According to PBE, orthorhombic Ba3HfTi2O9 in Cmmm (+2% uniaxial strain parallel to [100]) has a cell volume per atom of 13.8 Å3/atom. According to HSE06, Sn2HfTiO6 in Amm2 has a calculated energy band gap of 2.97 eV. According to r²SCAN, VNb2N3 in P-62m has a cell volume per atom of 10.2 Å3/atom. According to PBE, a two-dimensional crystal of tin ditelluride (SnTe2) has an average nearest-neighbour interatomic distance of 2.978 Å, a geometric thickness (center to center of the outermost atoms) of 3.569 Å, an a of 4.129 Å and an average Te-site bond length (3 nearest neighbors) of 2.978 Å. According to PBE, rhombohedral ScGaN2 in R-3m has a static εr of 255.3. At the PET-MAD-S 1.6 (machine-learned potential) level, monoclinic La2OSe2 in P21/c (under biaxial strain of -1.6% in the (001) plane) shows an E_strain of 4.483 meV atom⁻¹ and an average in-plane stress (σxx + σyy)/2 (tensile > 0) of -1.855 GPa. According to rev-vdW-DF2, rhombohedral HfTaCSi in R3m has a mean density of states in a window of roughly ±0.2 eV centred on EF of 0.611 states/eV per atom and a mean carrier speed at the Fermi energy of 4.219 10⁵ m/s. According to PBEsol, rhombohedral ZrTaC2 in R-3m has a mean density of states in a window of roughly ±0.2 eV centred on EF of 0.275 states/eV per atom and a mean carrier speed at the Fermi energy of 7.438 10⁵ m/s.